B3LYP-D4/C-PCM with no outer waters predicts that aqueous [Ni(HO2)(H2O)5]²⁺ (octahedral, quartet, ligand bound by 1 O, protonated at O; ligand, in any protonation state: peroxide) (remark: a ligand is largely a radical, so the oxidation state is only formal) has a d(Ni–O_ligand) of 2.107 Å, a shortest nickel–water bond length of 2.062 Å and a length of the longest nickel–water bond of 2.105 Å.